MnNiP [P-62m], -1.6% biaxial strain in the (11-20) plane / DFT (PBEsol) / perpendicular strain ε_⊥ along the (112̄0) normal 1.598 %
ordered MoS₁.₅Se₀.₅ [P2₁/m], biaxial ε_∥ = -2.4%, (001) plane / rev-vdW-DF2 / volume 18 A^3/atom
Ga₃SbB₂N₆ [P3m1] / rev-vdW-DF2 / near-Fermi-level density of states (DOS, window half-width ≈ 0.4 eV) 0.214 states/eV per atom
Zn2SeTe [Pmn21] / vdW-DF-cx / computed min. direct gap 0.785 eV; vs measured: ZnSe0.5Te0.5 (alloy, F-43m): band gap = 2.3 eV
Ga₃Al₃Sb₂N₄ [Cm] / PET-OMat-S (machine-learned potential) / Voigt–Reuss–Hill shear modulus 55.35 GPa / E_Hill 142.3 GPa / Voigt-Reuss-Hill Poisson ratio ν_VRH 0.286 / polycrystalline longitudinal sound velocity 5.921 km/s / S-wave velocity of the polycrystalline material 3.242 km/s / Debye temperature Θ_D from the average sound velocity 431.7 K
manganese iron nickel boride MnFe₂NiB₂ [Cmm2] / DFT (PBEsol) / computed band-gap energy 0.0 eV
SbGa₄P₃As₂ [R3m] / GFN1-xTB (tight binding) (remark: without LO-TO splitting) / highest Γ-point phonon frequency 331 cm⁻¹
lanthanum scandium oxide LaScO₃ [P3m1] / mBJ (remark: doubtful) / average electron effective mass 1.47 mₑ
zinc blende CdTe / B3LYP+D3(BJ) / computed band-gap energy 1.9 eV; vs measured: band gap = 1.44 eV (β, 300 K)
Ho₂Fe₇Ag₄In₁₂ intermetallic [Cmmm] / DFT (PBE) / lattice parameter a 12.41 Å / unit-cell parameter b 18.90 Å / c-axis length 4.406 Å
ordered Hf₀.₅Ti₀.₅N [P6̄m2] / PW91 (remark: doubtful) / average band velocity magnitude at E_F 4.017 10⁵ m/s
CoNi₂Cu₂ intermetallic [R3m], biaxial ε_∥ = +1.5%, (0001) plane / EAM (force field) / strain energy E_s 4.733 meV per atom / average in-plane stress (σ_xx + σ_yy)/2 (tensile > 0) 4.263 GPa